Task: estimate the rev-vdW-DF2 result for B2 ScAl in Pm3̄m, #221.
Answer: enthalpy of formation at 298 K (harmonic approximation) -0.472 eV per atom

Task: estimate the rev-vdW-DF2 result for Ni₅Al₃ in Cmmm, #65.
Answer: enthalpy of formation at 298 K (harmonic approximation) -0.568 eV per atom

Q: What does optB88-vdW//rev-vdW-DF2 give for FeB-type TiSi?
A: The enthalpy of formation at 298 K (harmonic approximation) is -0.695 eV per atom.

Task: estimate the RPBE//rev-vdW-DF2 result for Zr₅Al₃ in I4/mcm, #140.
Answer: enthalpy of formation at 298 K (harmonic approximation) -0.376 eV per atom